First-principles data

| Formula | System | Theory | Remark | Result |
|---|---|---|---|---|
| low-cristobalite SiO2(101) (single-silanol coverage: 4.9 nm⁻²) | band of the rock of CH3 bonded to C (mixed with the C-C stretch of CH3 bonded to C; the 3rd highest in wavenumber of 4 such; 6 modes per cell) at the reacting site after the step O-H* + Mo(NtBu)2(NMe2)2 → O-Mo(NtBu)2(NMe2)* + HNMe2, 1.6 nm² surface cell | rev-vdW-DF2 | such values missed their lab check in r2SCAN+rVV10; the product may have lower forms | harmonic wavenumber (intensity-weighted mean) 906 cm-1 |
| Si(001)-2x1 with a chemisorbed H layer | band of the rock of SiH2 bonded to two Si (the higher in wavenumber of 2 such; one mode per cell) at the reacting site before the step H* + H* → H2(g) (with one atom from each of two neighbouring top atoms that aren't dimerised (SiH-H and SiH-H); each site atom also has an outer H), 2.4 nm² surface cell | DFT (PBEsol) | less sure, as it couples to atoms that were held | harmonic wavenumber 391 cm-1 |
| monoclinic hafnium(IV) oxide | carbon dopant on an oxygen site next to a niobium dopant on a hafnium site, charge +2, at a 3-fold site of O, C1 symmetry, local vibrational mode: the only one, mainly a stretch of O-C | HSE06 at r²SCAN's lattice | its lab check passed, but had no case like this | harmonic wavenumber 1014 cm-1 |